{"formula": "Al2Se3S2", "sg": "Cm", "case": "on the lattice of In2Se3S2", "xc": "mBEEF", "calculated band gap [eV]": 1.49}
{"formula": "ScIn₂Ga₂N₅", "sg": "Imm2", "xc": "hybrid DFT (HSE06)", "calculated band gap [eV]": 1.86}
{"formula": "TaZrAl4", "sg": "F-43m", "xc": "MGGAC", "calculated band gap [eV]": 0.00}
{"formula": "CoNi₇B₄", "sg": "Cmm2", "xc": "hybrid DFT (HSE06)", "calculated band gap [eV]": 0.00}